Computed values

Y3Ni2 (R-3) by r²SCAN → electrons outside the atoms per formula unit 0.09
tetragonal HfSb<sub>2</sub>Zr<sub>2</sub> (P4/mbm) by r²SCAN → electrons per atom (filled shells, Hf 5d) 3.1, band centre from the Fermi level (filled shells, Hf 5d) -2.01 eV, electrons per atom (filled shells, Zr 4d) 3.3, band centre from the Fermi level (filled shells, Zr 4d) -2.41 eV, electrons per atom (filled shells, Sb 5s) 1.4, band centre from the Fermi level (filled shells, Sb 5s) -10.70 eV